PBE run on Rb2Ca2O13 in Pm finished: total magnetic moment per atom = 0.00 μ_B/atom
HSE06 run on AlCaLiP2 in Cmc2_1 finished: volume = 18.9 Å3/atom
r2SCAN+D4 run on LuMoO7I in P3 finished: E_f = -1.95 eV/atom
r2SCAN run on Li8Ta2S9 in P-1 finished: E_f = -1.31 eV/atom
optB86b-vdW run on BiAgSBr2 in Cmcm finished: total magnetic moment per atom = 0.00 μ_B/atom
r2SCAN run on RhCaLiCl6 in R3 finished: total magnetic moment per atom = 0.00 μ_B/atom
r2SCAN run on BeCdS2 in F-43m finished: E_f = -0.86 eV/atom
r2SCAN+rVV10 run on RbCoTe2 in P-1 finished: largest atomic magnetic moment = 2.17 Bohr magnetons, net magnetization = 0.00 T, energy of the lowest non-ferromagnetic order relative to the ferromagnetic state = -158 meV per magnetic atom